Computed values

Crystal	System	Functional	Remark	Gibbs energy of reaction ΔrG (25 °C, by-product as a free gas, all partial pressures 1 bar) [eV]	Gibbs energy of reaction ΔrG (400 °C, by-product as a free gas, all partial pressures 1 bar) [eV]	Gibbs energy of reaction ΔrG (900 °C, by-product as a free gas, all partial pressures 1 bar) [eV]
hydrogenated a-SiCN containing 39 atom % H (Si36N22C28H54 supercell)	reaction Si-CH3 + HF → Si-F + CH4 of one molecule with one Si-CH3 bond, at one 1.87 Å bond taken as typical, where the attacked silicon bonds to 1 H and 3 C and the departing carbon to 3 H and 1 Si, making angles of 105°, 113° and 114° with the bond	r²SCAN+rVV10	this method missed its lab check on reaction energies; the glass is a bond-switching model	-1.63	-1.62	-1.56